formula; space group; system; functional; remark; result
bare Al(111) surface; -; ordered monolayer of the carboxylic acid C12H24O3 (R-COOH → RCOO* + ½ H2, R = 11-hydroxyundecyl), 1-molecule cell, 3.63 molecules/nm²; rev-vdW-DF2; "not checked against measurements; a thicker slab binds a little more weakly"; "SAM formation energy per molecule vs the unfunctionalized surface and gas-phase precursor (negative if exothermic) -2.70 eV; reaction energy per unit area relative to the uncoated surface and gas-phase molecules (negative = favorable) -9.8 eV/nm²"
alpha-GaN; -; silicon–iron defect pair (Si_{Ga}–Fe_{Ga}), charge +1, spin 5/2, about C1 symmetry, nucleus: Ga with 4 N at 1.94 to 1.96 Å, 3.19 Å from the atom with the most spin; DD-PBE0 on HSE06 geometries; -; "⁶⁹Ga nuclear quadrupole coupling eQV_zz/h 4.88 MHz; net spin within the atom's Voronoi cell 0.010 electrons"
Ge(111), with one Br on each top Ge atom; -; "etch step (*Ge)2GeBr2 + HF(g) → (*Ge)GeBr2F + *GeH (HF breaking the Ge-Ge back bond; once the site has reacted with 1 Br2), 1.25 nm² cell"; RPBE//r2SCAN+rVV10; "r2SCAN+rVV10 missed its lab check on barriers; a barrierless path may exist; a higher saddle may lie on the way; an adsorbed atom starts beneath the surface; includes the strain of a crowded layer; other bonds change too; the path was followed in a higher electronic state; the saddle covers only a later part of the step"; "forward activation energy, relative to the initial state (IS) 1.82 eV; transition-state energy vs. reactants at infinite separation -0.94 eV"
a-SiO2 (1.4 free OH nm⁻²); -; "etch step (*O)2SiF2 + HCl(g) → (*O)SiClF2 + *OH (HCl breaking the Si-O back bond; once the site has reacted with 1 HF), reacting Si: initial d(Si-F) = 1.58, 1.58 Å, d(Si-O) = 1.59, 1.61 Å, 1.59 Å bond broken, 1.45 nm² supercell"; r2SCAN+rVV10; "one patch of a glass that a learned potential made; one site of one small amorphous model; the surface is metastable, as it has a lower form; charges from the smooth valence density"; Σq_Bader (gas-derived atoms, products adsorbed) -0.06 e
MgO; No. 225; vacancy–boron defect pair (V_{O}–B_{Mg}), charge 0, spin 1/2, about Cs symmetry, nucleus: Mg with 5 O at 2.04 to 2.11 Å, 3.9 Å from the atom with the most spin; DD-PBE0 on HSE06 geometries; the isotropic part lacks core polarization; "A_iso(²⁵Mg) -25.0 MHz; anisotropic ²⁵Mg hyperfine coupling constant b (A∥ = a + 2b) -1.62 MHz"
bare W(110); -; "surface W atom (bonded to 10 W, and to Cl of the adsorbate; 0.1 Å above the adsorbate-free surface's top heavy atom; one of 2 alike) beside intact adsorbed Si(nPr)Cl3, coverage 0.88 per nm²"; r2SCAN+rVV10; at best metastable, as a reacted form is lower; "shortest W–W bond 2.72 angstrom; length of the longest tungsten–tungsten bond 3.17 angstrom; r(W_surf–Cl_ads) 2.75 angstrom"
A-La2O3; -; zirconium–aluminum defect pair (Zr_{La}–Al_{La}), charge 0, spin 1/2, about Cs symmetry, nucleus: La with 7 O at 2.39 to 2.74 Å, 3.54 Å from the atom with the most spin, mean of 2 alike; HSE06 hybrid DFT; "hardly checked against measurements for such a metal; this charge is never the stable one; the isotropic part lacks core polarization"; "isotropic part of the ¹³⁹La hyperfine tensor -0.12 MHz; anisotropic ¹³⁹La hyperfine coupling constant b (A∥ = a + 2b) 3.66 MHz"
metathesis reaction MoI4 + BCl3 → MoClI3 + BCl2I in the gas phase; -; -; PBE0-D3(BJ)//ωB97X-D3(BJ); not checked against measurements; relative enthalpy of the triplet transition state for step 1 of 2 at 298 K (separated reactants = 0) 7.5 kJ mol⁻¹